{"compound": "Cd2InSbO6", "space_group": "R3", "system": "neutral O interstitial, 30-atom cell, from the pure elements", "method": "BLYP", "remark": "doubtful: it includes the strain energy of another functional's geometry", "formation energy [eV]": 2.5}
{"compound": "tetragonal CrNi₆Sb", "space_group": "P4/mmm, tetragonal", "system": "neutral H in an interstitial position (Hᵢ), vs. pure elements, 32 atoms/cell", "method": "DFT (r2SCAN)", "formation energy [eV]": -0.1}
{"compound": "tetragonal K₄OBr₂", "space_group": "I4/mmm, tetragonal", "system": "neutral O monovacancy (V(O)), vs. pure elements, 35 atoms/cell", "method": "SevenNet-0+D3(BJ) (machine-learned potential)", "formation energy [eV]": 3.2}
{"compound": "Ni4Cu3Al", "space_group": "Pmm2", "system": "neutral Ni-on-Cu antisite (site 2 of 3), 32-atom cell, from the pure elements", "method": "DFT (PBEsol)", "formation energy [eV]": -0.3}
{"compound": "monoclinic SrS₂", "space_group": "C2/c, monoclinic", "system": "neutral Sr monovacancy (V(Sr)), strontium-rich, 24 atoms/cell", "method": "DFT (PBEsol)", "remark": "doubtful", "formation energy [eV]": 6.3}
{"compound": "GeSb₂Te₄", "system": "neutral Ge monovacancy (V(Ge)) in a sheet, vs. pure elements, 28 atoms/cell", "method": "DFT (r2SCAN)", "formation energy [eV]": 1.2}
{"compound": "monoclinic SnGe₂STe₂", "space_group": "Pm, monoclinic", "system": "neutral H in an interstitial position (Hᵢ), vs. pure elements, 24 atoms/cell", "method": "DFT (r2SCAN)", "formation energy [eV]": 1.2}
{"compound": "tetragonal Ba₂Au₃Sn₄Bi", "space_group": "P4̄m2, tetragonal", "system": "neutral Ba self-interstitial (Baᵢ), vs. pure elements, 30 atoms/cell", "method": "DFT (r2SCAN)", "remark": "doubtful", "formation energy [eV]": 0.8}
{"compound": "orthorhombic Ta₂W₅Mo", "space_group": "Pbam, orthorhombic", "system": "neutral Ta monovacancy (V(Ta)), vs. pure elements, 32 atoms/cell", "method": "MACE-MPA-0 (machine-learned potential)", "formation energy [eV]": 4.3}
{"compound": "tetragonal SrAg₂S₂", "space_group": "I4₁/amd, tetragonal", "system": "neutral Ag monovacancy (V(Ag)), vs. pure elements, 30 atoms/cell", "method": "hybrid DFT (HSE06)", "remark": "doubtful: it includes the strain energy of another functional's geometry", "formation energy [eV]": 1.9}
{"compound": "Zn2InAl3O8", "space_group": "R-3m", "system": "neutral Zn-on-Al antisite, 28-atom cell, from the pure elements", "method": "DFT (r2SCAN)", "formation energy [eV]": 6.1}
{"compound": "hexagonal KCuSe", "space_group": "P6₃/mmc, hexagonal", "system": "neutral Se monovacancy (V(Se)), vs. pure elements, 24 atoms/cell", "method": "DFT (PBEsol)", "formation energy [eV]": 4.3}